DFT results

Hf4Fe4Cu2Rh2AlIn3 (Fmm2), -0.5% biaxial strain in the (001) plane by r2SCAN => magnetic moment per atom 0.2 μ_B/atom